crystal & method & remark & result \\
\hline
gas-phase dissociation Zr(allyl)Cl3⁺ → ZrCl3 + allyl⁺ & ωB97M-V//ωB97X-D3(BJ) & not checked against measurements & dissociation energy at 0 K 2.26 eV \\
elementary step AlH(CH₃)₂F* + IrF₅* → Ir(CH₃)F₅* + AlH(CH₃)F* on Al/Ir-terminated IrAl(110) & harmonic transition-state theory on r²SCAN+rVV10//rev-vdW-DF2 & the same calculation in rev-vdW-DF2 missed its lab check on barriers; a bond is so stretched that an adsorbate may be little more than its pieces; the barrier may be far too high, as the path may not begin at the reactant's lowest pose; only an estimate, as no saddle converged & log10 of the forward rate constant in s⁻¹ (200 °C, per site at unit coverages) -5.2; log10 of the forward rate constant in s⁻¹ (300 °C, per site at unit coverages) -1.7; log10 of the forward rate constant in s⁻¹ (400 °C, per site at unit coverages) 0.7; log10 of the backward rate constant in s⁻¹ (300 °C, per site at unit coverages) 4.2 \\